TaC(100) (Fm-3m) grown on Hf(0001) (P6_3/mmc) by r2SCAN+rVV10 -> work of separation 3.68 J/m^2, shortest interatomic distance across the interface 2.25 Å, CPD -0.971 eV
K(100) (Im-3m) grown on K2O(111) (Fm-3m) by r2SCAN+rVV10 (remark: this method failed a lab check: work of separation) -> work of separation 0.213 J/m^2
WSe2(0001) (P6_3/mmc) grown on YBO3(100) (Cmcm) by r2SCAN+rVV10 -> work of separation 0.438 J/m^2, shortest interatomic distance across the interface 2.94 Å, interface dipole -0.101 eV
LuPd(100) (Pm-3m) grown on BaTe2(112) (I4/mcm) by r2SCAN+rVV10 (remark: this method failed a lab check: work of separation) -> work of separation 2.11 J/m^2
Zn(0001) in contact with YAlO3(100) (orthorhombic perovskite type) by r2SCAN+rVV10 (remark: this method failed a lab check: a work of adhesion's change between two substrates) -> work of separation 0.780 J/m^2, work of adhesion (capped at twice the metal surface energy) 0.776 J/m^2, equilibrium wetting angle θeq 69.9 degrees
P42/mnm RuO2(110) on Fm-3m Au(100) by r2SCAN+rVV10 -> work of separation 1.38 J/m^2, shortest interatomic distance across the interface 2.05 Å, CPD 0.388 eV
Fm-3m BaSe(100) on Pc Ag2ZnSiS4(010) by r2SCAN+rVV10 -> work of separation 0.578 J/m^2, shortest interatomic distance across the interface 2.45 Å, interface dipole -1.34 eV
Pt(110) (Fm-3m) grown on MgAu(110) (Pm-3m) by r2SCAN+rVV10 -> work of separation 3.38 J/m^2, shortest interatomic distance across the interface 2.52 Å, CPD 1.25 eV
InSe(0001) (P-6m2) grown on Sr2Ge(100) (Pnma) by r2SCAN+rVV10 -> work of separation 0.582 J/m^2, shortest interatomic distance across the interface 3.08 Å, interface dipole 2.00 eV
Mg(0001) (P6_3/mmc) grown on ThRh3(111) (Pm-3m) by r2SCAN+rVV10 -> work of separation 2.67 J/m^2, shortest interatomic distance across the interface 2.57 Å, CPD -0.0322 eV
ZrN(100) (Fm-3m) grown on CuS(0001) (P6_3/mmc) by r2SCAN+rVV10 -> work of separation 2.32 J/m^2, shortest interatomic distance across the interface 2.14 Å, CPD -3.48 eV
SiS2(100) (Ibam) grown on MgF2(101) (P4_2/mnm) by r2SCAN+rVV10 -> work of separation 0.173 J/m^2, shortest interatomic distance across the interface 2.90 Å, interface dipole -0.464 eV
FeGa3(001) (P4_2/mnm) grown on CdS(100) (F-43m) by r2SCAN+rVV10 -> work of separation 1.48 J/m^2, shortest interatomic distance across the interface 2.40 Å, interface dipole 0.0339 eV
Fm-3m Pt(111) on P4/mmm Ca3BN3(110) by r2SCAN+rVV10 (remark: this method failed a lab check: work of separation) -> work of separation 2.00 J/m^2
YPt2(100) (Fd-3m) grown on Ca2Sn(001) (Pnma) by r2SCAN+rVV10 (remark: this method failed a lab check: work of separation) -> work of separation 2.10 J/m^2
Fm-3m Pt(111) on P63/mmc Co(10-10), fit 2 by r2SCAN+rVV10 -> work of separation 4.82 J/m^2, shortest interatomic distance across the interface 2.48 Å, CPD 1.03 eV
Fd-3m Si(110) on Fm-3m CaF2(110), fit 2 by r2SCAN+rVV10 -> work of separation 0.896 J/m^2, shortest interatomic distance across the interface 1.79 Å, interface dipole 3.51 eV
Fm-3m Al(111) on R-3m Bi3Se4(0001) by r2SCAN+rVV10 -> work of separation 0.890 J/m^2, shortest interatomic distance across the interface 2.48 Å, CPD -0.552 eV
BaZnO2(0001) (P3_121) grown on Cu3AsS4(110) (Pmn2_1) by r2SCAN+rVV10 -> work of separation 0.870 J/m^2, shortest interatomic distance across the interface 1.89 Å, interface dipole -1.13 eV
InSe(0001) (P-6m2) grown on BaSiO3(001) (P2_12_12_1) by r2SCAN+rVV10 -> work of separation 0.280 J/m^2, shortest interatomic distance across the interface 3.19 Å, interface dipole 0.441 eV
Pd(111) on ZrO2(110) (polar orthorhombic hafnia structure) by r2SCAN+rVV10 (remark: this method failed a lab check: a work of adhesion's change between two substrates) -> work of separation 1.62 J/m^2, work of adhesion (capped at twice the metal surface energy) 1.62 J/m^2, equilibrium wetting angle θeq 98.2 degrees
I41/amd Sn(110) on P63/mmc Hf2S(0001), fit 3 by r2SCAN+rVV10 -> work of separation 2.77 J/m^2, shortest interatomic distance across the interface 2.86 Å, CPD 0.0603 eV
HfB2(0001) (P6/mmm) grown on Pt(111) (Fm-3m) by r2SCAN+rVV10 -> work of separation 6.40 J/m^2, shortest interatomic distance across the interface 2.56 Å, CPD -1.05 eV
Li3NbO4(110) (I-43m) grown on LaYO3(100) (Pnma) by r2SCAN+rVV10 -> work of separation 1.02 J/m^2, shortest interatomic distance across the interface 1.82 Å, interface dipole -0.322 eV
CaHI(001) (P4/nmm) grown on BaS(100) (Fm-3m) by r2SCAN+rVV10 -> work of separation 0.226 J/m^2, shortest interatomic distance across the interface 3.73 Å, interface dipole 0.0540 eV
Cu6Sn5(100) (C2/c) grown on Ni2Si(001) (Pnma) by r2SCAN+rVV10 -> work of separation 2.73 J/m^2, shortest interatomic distance across the interface 2.37 Å, CPD -0.0942 eV
Ga2Se3(010) (Cc) grown on TbNiSb(110) (F-43m) by r2SCAN+rVV10 -> work of separation 1.36 J/m^2, shortest interatomic distance across the interface 2.21 Å, interface dipole 0.899 eV
ScAlN2(010) (Pmc2_1) [wurtzite (10-10)] grown on HfZrO4(001) (P2_1) [ferroelectric hafnia (100)] by r2SCAN+rVV10 -> work of separation 2.15 J/m^2, shortest interatomic distance across the interface 2.05 Å, interface dipole -2.19 eV
BaSiO3(001) (P2_12_12_1) grown on PbClF(001) (P4/nmm) by r2SCAN+rVV10 -> work of separation 0.369 J/m^2, shortest interatomic distance across the interface 2.23 Å
MgAs4(100) (P4_12_12) grown on HfS2(0001) (P-3m1) by r2SCAN+rVV10 -> work of separation 0.239 J/m^2, shortest interatomic distance across the interface 2.49 Å, interface dipole -0.523 eV
Fm-3m NiO(100) on P42/mnm TiO2(100) by r2SCAN+rVV10 -> work of separation 1.13 J/m^2, shortest interatomic distance across the interface 1.95 Å, interface dipole -1.52 eV
Ti2AlN(0001) (P6_3/mmc) grown on CuGaO2(01-12) (R-3m) by r2SCAN+rVV10 (remark: this method failed a lab check: work of separation) -> work of separation 3.60 J/m^2